Computed values

(0001)-oriented Ru surface carrying 25% of a monolayer of O in hcp hollows with 2×2 ordering, reaction HfCl4 → HfCl3* + Cl* (dissociative adsorption), surface cell area 1.01 nm² | RPBE//r²SCAN+rVV10 (remark: not checked against measurements) | reactant adsorption energy (negative if bound): -0.32 eV | overall reaction energy, from the separated reactants to the product: -0.31 eV
Si(110), with one H on each top Si atom, etch step (*Si)(*SiH)2SiF + HF(g) → (*Si)(*SiH)SiF2 + *SiH2 (HF breaking the Si-Si chain bond), 1.25 nm² cell | r²SCAN+rVV10 (remark: not checked against measurements) | E_ads of the reactant (negative if bound): -0.30 eV | energy of the product state with respect to the non-interacting reactants: -0.42 eV